amorphous Ga-Zn oxide (Ga:Zn = 1:1), Zn atom (with a share of the trapped electrons; neighbours O at 1.91 and 1.97 Å; nearest metal Ga at 2.41 Å; 2.61 Å from the defect) at interstitial H (charge -1; as a hydroxyl; nearest metals Zn at 2.4 Å, Ga at 2.5 Å, Ga at 2.6 Å, Zn at 2.6 Å and Ga at 2.9 Å) | HSE06 ΔSCF on r2SCAN geometries (remark: not checked against measurements; a learned potential made the glass; metals trap two of the electrons; without the cell's charged background, about 0.2 eV higher per unit of positive charge) | ΔBE(Zn 2p) relative to the Zn mean in the defect-free film 0.02 eV
H/Si(110) at a coverage of one H on every top-layer Si atom, etch step (*Si)(*SiH)2Si(CH3) + HF(g) → (*Si)(*SiH)SiF(CH3) + *SiH2 (HF breaking the Si-Si chain bond), simulation cell of 1.25 nm² | HSE06-D3(BJ)//r2SCAN+rVV10 with a ωB97M-V cluster correction (remark: not checked against measurements) | reactant adsorption energy (negative if bound) -0.15 eV | reaction energy from separated reactants to product 0.13 eV
F-43m GaAs containing 3.4×10²⁰ cm⁻³ of Sn_As defects (1.56% of As sites), periodically repeated neutral dopants, lattice constants fixed at the undoped r2SCAN values, no SOC | LAK on r2SCAN geometries (remark: not checked against measurements; its carriers are neither clearly free nor bound) | height of the L valley above the bottom of the conduction band in the pure host 0.271 eV | change from undoped to doped in the band-edge-referenced energy of the L conduction valley -0.006 eV
WC (#187), La-for-W substitution (La_{W}) | optB86b-vdW on r2SCAN geometries (remark: not checked against measurements; may not be converged with the cell's size) | solution energy of La relative to bulk La and bulk W 6.72 eV
missing O atom with 2 H atoms added, near the boundary of amorphous HfO₂ on amorphous SiO₂, at a depth of 2.7 Å in amorphous HfO₂ from interface 1 | TASK (remark: one site in one model; shallow levels aren't counted; the passivant doesn't stay bonded at the defect) | energetically favored charge state with the Fermi level at the top of the valence band of amorphous HfO₂ 4 e | charge state of lowest formation energy at the conduction band minimum of amorphous HfO₂ -2 e
inward diffusion of B at the Al-terminated NiAl(100) surface, 1.5 B atoms/nm², from its most stable site on the surface to that up to 2.15 Å deep | BEEF-vdW + harmonic transition-state theory on rescaled rev-vdW-DF2 geometries and vibrations (remark: not checked against measurements; the saddle leads to a state with a displaced host atom) | common logarithm of the first-order rate constant (s⁻¹) at 200 °C -11.1 | common logarithm of the first-order rate constant (s⁻¹) at 300 °C -6.8 | common logarithm of the first-order rate constant (s⁻¹) at 400 °C -3.9
zinc-blende SiGe (F-43m), Ga on Si's site next to a vacancy of Ge, an ordered alloy, net spin 1 μB at charge 0 and 2 μB at charge -1 | DFT-r2SCAN (remark: the same atoms are lower as another defect; the spin is unsure; this method missed its lab check) | ε(0/1−) − E_v 0.27 eV | E_c − ε(0/1−) 0.50 eV
Al (#225), random distribution of Ge on the Al sublattice, 12.0 defects per 100 lattice sites | DFT-PBEsol | density of states at the Fermi level 0.41 states/(eV atom)
*RhH(CO)₄ → *Rh(CO)₄ + *H on CO*-precovered Rh(111), 6.0 CO* nm⁻², in-plane cell area 1.01 nm² | harmonic transition-state theory on rev-vdW-DF2 (remark: this method missed its lab check on clean surfaces' barriers; a ligand is bound by another atom than usual; the layer rearranges into a higher form than its reference, and a lower one may exist) | log10(k_rev/s⁻¹) at 300 °C, per site at unit coverages 4.0
galena (PbS) (#225), interstitial Li atom (Liᵢ), under the most favourable growth conditions for the dopant, Δμ_Li = -1.6 eV relative to the elemental phase | r2SCAN+rVV10 with HSE06 band edges + a hydrogenic model with r2SCAN's band mass (remark: a lower state may be missing; not checked against measurements) | E_f(q = 0, E_F = E_VBM) 1.18 eV
InGaZnO₄ (#10), W-vacancy pair (W_{In}–V_{Ga}), Ga and Zn ordered in rows, charge -1, spin 1/2, on the In site with 6 O at a mean 2.19 Å, about C1 symmetry, nucleus: Zn with 4 O at 1.96 to 2.01 Å, 3.62 Å from the atom with the most spin | r2SCAN on HSE06 geometries (remark: sensitive to the k-mesh; the isotropic part lacks core polarization) | isotropic hyperfine coupling constant of ⁶⁷Zn 5.76 MHz | Zn-67 anisotropic HFCC A_dip (A∥ = A_iso + 2A_dip) 0.29 MHz
aqueous conversion of [Ca(C2H4O7P2)(H2O)5]²⁻ (capped octahedral, singlet, ligand bound by 2 phosphoryl O, protonated at alcohol O) to [Ca(C2H4O7P2)(H2O)4]²⁻ (octahedral, singlet, ligand bound by 2 phosphoryl O, protonated at alcohol O), balanced by liquid water; ligand, in any protonation state: 1-hydroxyethane-1,1-diphosphonate | ωB97M-V/SMD//B3LYP-D4 with 12 explicit outer waters and a learned potential's vibrations (remark: not checked against measurements; unsure by about 10 kJ/mol) | ΔG⦵ at 25 °C 12.0 kJ mol⁻¹
monoclinic ZrO₂ (#14), Ru-for-Zr substitution (Ru_{Zr}), charge -1, spin 1/2, about C1 symmetry, nucleus: Zr with 7 O at 2.05 to 2.27 Å, 3.17 Å from the atom with the most spin | PBEsol on HSE06 geometries (remark: hardly checked against measurements for such a metal; the isotropic part lacks core polarization) | anisotropic component (A∥ − A_iso)/2 of the ⁹¹Zr hyperfine tensor -1.01 MHz
Cu(111) surface, no adsorbates or surface termination groups, reaction CoCp(CO)2 → Co(C5H5)(CO)* + CO* (dissociative adsorption), A = 0.88 nm² per surface cell | r2SCAN+rVV10 (remark: a structure isn't fully relaxed) | ZPE shift of the forward reaction barrier, from the adsorbed state -0.02 eV | ZPE correction to the apparent activation barrier, measured from the separated reactants -0.06 eV | zero-point energy correction to the adsorption energy before reaction -0.04 eV | zero-point correction to ΔE_rxn, from the separated reactants to the product -0.07 eV
gaseous TaF(OH), name: fluoro(hydroxo)tantalum | binary-encounter-Bethe (BEB) theory on G0W0 levels//ωB97X-D3(BJ) (remark: not checked against measurements; a ground state's spin is unsure) | electron-impact ionisation rate coefficient for Maxwellian electrons at kT = 2 eV 8.4e-16 m³/s | electron-impact ionisation rate coefficient for Maxwellian electrons at kT = 3 eV 4.3e-15 m³/s | electron-impact ionisation rate coefficient for Maxwellian electrons at kT = 5 eV 1.9e-14 m³/s | electron-impact ionisation rate coefficient for Maxwellian electrons at kT = 10 eV 7.6e-14 m³/s
F⁻-induced Ti–O bond scission in the TiO₂ model cluster Ti(OH)F₂-OTi(OH)₃ in water, 1 M etchant, 3 extra explicit solvent waters, competing path to the lowest found, bond from metal to incoming group forms first | LC-ωPBE-D3(BJ)/SMD//B3LYP-D4 (remark: this method missed its lab check; rough, as a constrained structure stands in for a saddle; the metal has fewer neighbors than in many solids, so may react far more easily than its film; the metal may hold too few waters; ωB97M-V's barriers on metals are below measured ones; forms with a further bridge, which can be much lower, were left out) | largest free energy barrier at 25 °C measured from the reactants or any preceding minimum 44.2 kJ mol⁻¹
Li/Hf co-substituted GaN in the layered hexagonal phase, kept flat, with cation-site fractions of 8.33% and 16.7%, respectively, fully relaxed, single Ga₃₆Hf₈Li₄N₄₈ SQS | r2SCAN+rVV10 | effective number of nearest neighbors of Ga 3.8 | average bond length of Ga 1.970 Å | effective number of nearest neighbors of Hf 4.5 | average bond length of Hf 2.088 Å | effective number of nearest neighbors of Li 4.3 | average bond length of Li 2.110 Å
hydroxylated w-ZnO(101̄0) (3.0 terminal OH, 3.0 bridging OH and 3.0 H₂O per nm²), reaction O-H* + ZrCp(NMe2)3 → O-Zr(C5H5)(NMe2)2* + HNMe2 (first ligand exchange), A = 1.34 nm² per surface cell | rev-vdW-DF2//r2SCAN+rVV10 (remark: r2SCAN+rVV10 missed its lab check on barriers; a higher saddle may lie on the way; the saddle covers only a later part of the step; the saddle may be that of another motion) | forward barrier from the beginning of the reaction path 0.42 eV | transition-state energy relative to the separated reactants -0.78 eV | max(E_j − E_i) over all states i and later states j of the reaction path, including the desorbed state 0.42 eV
F-43m GaSb containing 5.5×10²⁰ cm⁻³ of B_Ga defects (3.12% of Ga sites), periodic supercell, dopant charge state q = 0, undoped r2SCAN+rVV10 cell parameters, site point group -43m | DFT-r2SCAN (remark: not checked against measurements) | interatomic distance from B averaged over its first nearest neighbors (1NN) 2.368 Å | shift of B away from its nominal lattice site 0.00 Å | avg. NN bond length of the replaced host atom (undoped) 2.643 Å
Y₃Al₅O₁₂ garnet, interstitial Ag atom (Agᵢ) | DFT-r2SCAN (remark: this charge state isn't settled) | closest silver–oxygen distance, charge state +4 1.91 Å
gaseous Mg(iPr-amd)2, name: bis(N,N'-diisopropylacetamidinato)magnesium | binary-encounter-Bethe (BEB) theory on Hartree-Fock orbitals with an ωB97M-V threshold (remark: this method missed its lab check) | maximum total electron ionization cross section σ_max 50.9 Å²
amorphous indium gallium zinc oxide with an atomic ratio of In:Ga:Zn = 2:1:2, O atom (bonded to 2 In and 2 Zn; to 1 In and 2 Zn without the defect; 2.98 Å from the defect) at an O vacancy (charge +2; the missing O was bonded to 1 In and 3 Zn; nearest metals Zn at 1.9 Å, Zn at 2.4 Å, Zn at 2.4 Å, In at 2.6 Å and Zn at 3.1 Å) | DFT-r2SCAN (remark: not checked against measurements; a learned potential made the glass; without the cell's charged background, about 0.2 eV higher per unit of positive charge; with the core hole its sign may differ) | initial-state O 1s core-level shift (CLS) from the mean O binding energy in the defect-free film -0.12 eV | initial-state O 1s core-level shift (CLS) from the same atom's binding energy in the pristine structure 0.36 eV
bare TiN(100), one impact of a neutral 25 eV Cl atom, incident along the normal, on a line that passes 1.08 Å from N at the top and 1.12 Å from Ti 0.2 Å below the top, slab at 0 K, depths below the host's highest atom, negative above it | r2SCAN molecular dynamics (remark: one trajectory, not a mean) | r(projectile–nearest atom) at t = 41.5 fs 2.00 Å | r(projectile–nearest atom) at t = 63.1 fs 2.78 Å | r(projectile–nearest atom) at t = 98.7 fs 2.49 Å | r(projectile–nearest atom) at t = 128.5 fs 3.07 Å | r(projectile–nearest atom) at t = 144.7 fs 3.24 Å | r(projectile–nearest atom) at t = 183.3 fs 4.13 Å
layer of O adatoms on the (110) surface of RuAl with mixed Al-Ru termination, in-plane cell area 1.01 nm² | rev-vdW-DF2 | work function Φ at 7.9 nm⁻² 5.94 eV | q_Bader per adsorbate (average, 7.9 nm⁻²) -1.44 e
gas-phase dissociative electron attachment e⁻ + CuF(hfac) → Cu(hfac)⁻ + F, hfac: hexafluoroacetylacetonato | PBE0-D3(BJ)//ωB97X-D3(BJ) (remark: not checked against measurements) | thermodynamic energy threshold E_thr at 0 K 2.17 eV
a shorted capacitor of polar (Pca21) Hf0.5Zr0.5O2 (001) between N-ended TiN(111) electrodes, 8 cation planes thick, ordered alloy, rock-salt TiN strained to fit the film, abrupt single-domain model, polarization counted from cubic fluorite, with 1/2 O added and 1/2 H added for each outermost cation at its top interface, at the top electrode | r2SCAN+rVV10 (remark: this method missed its lab check; an electrode reconstructed; includes any change in the interface's bonding) | change in electron barrier height on polarisation reversal (pointing away from the electrode minus towards it) 0.93 eV | λ_eff of the electrode/film interface 0.067 Å
TiSi₂ (#63), interstitial S (Sᵢ) diffusion, via kick-out of Si by S, along the fastest direction [001], p(S₂) = 1 bar, assuming a dilute solution and no compound formation | PBEsol + harmonic transition-state theory on rescaled r2SCAN geometries and vibrations (remark: not checked against measurements; an unconverged hop may be higher) | log10 P (permeability in atoms/m/s, T = 100 °C) -46.8 | log10 P (permeability in atoms/m/s, T = 400 °C) -18.2 | log10 P (permeability in atoms/m/s, T = 800 °C) -4.9
product complex of the gas-phase ligand exchange Rh(C2H4)2(acac) + AlCl3 → Rh(C2H4)2Cl + Al(acac)Cl2, singlet; acac: acetylacetonate | ωB97X-D3(BJ) | distance between the Al and O atoms that become bonded in the reaction 1.82 Å | Mayer bond order (MBO) of the Al–O bond created during the reaction 1.50
gaseous MgPhCl⁺, doublet, rearranged, cation of: chloro(phenyl)magnesium | ωB97X-D3(BJ) | minimum internuclear distance r_min(Mg–C) 2.433 Å | interatomic distance d(Mg-Cl) 2.134 Å
product complex of the gas-phase abstraction Ti(N(CH3)2)2Cl2 + SiH3 → Ti(N(CH3)2)2Cl + SiH3Cl, spin-1/2 state | PW6B95-D3(BJ)//ωB97X-D3(BJ) (remark: not checked against measurements) | ΔH_298 with respect to the isolated reactants -59.6 kJ mol⁻¹
GaSb (F-43m), recoiling Ga atom, bonded to 4 Sb, 144-atom cell at 0 K, kicked along [-1 0.15 0.55], 46° from pointing at a bonded neighbour, on a line that passes 1.2 Å from the Sb atom 4.9 Å ahead, one trajectory after a recoil of 24.8 eV | r2SCAN molecular dynamics | kinetic energy of the primary knock-on atom at 653.06 fs 0.22 eV | kinetic energy of the primary knock-on atom at 976.9 fs 0.04 eV | kinetic energy of the primary knock-on atom at 1464.4 fs 0.02 eV | kinetic energy of the primary knock-on atom at 2196.99 fs 0.02 eV
α-cristobalite SiO2(101) with 4.9 single silanols per nm², reaction O-GeMe3* + H → O-GeMe2* + CH4 (ligand's removal by a hydrogen atom; following O-H* + GeMe4 → O-GeMe3* + CH4; the grafted Ge is bonded to one O of the surface), 1.63 nm² cell | HSE06-D3(BJ)//r2SCAN+rVV10 with a CCSD(T) cluster correction (remark: not checked against measurements) | energy barrier relative to the adsorbed reactants 0.87 eV | transition-state energy relative to the separated reactants 0.87 eV | activation barrier for the reverse reaction, starting from the adsorbed products 2.10 eV | overall barrier E_b (biggest climb from any state to a downstream state, up to and including desorption) 0.87 eV